First-principles data

rhombohedral Sb, +1.12% [1-100]/[0001] shear strain; LDA; lowest Γ-point phonon frequency excluding acoustic modes (imaginary reported as negative) 99.36 1/cm
Be2Zn3CdSe2Te4 (space group C2), -1% uniaxial strain along [100]; r2SCAN; lowest Γ-point phonon frequency excluding acoustic modes (imaginary reported as negative) 46.19 1/cm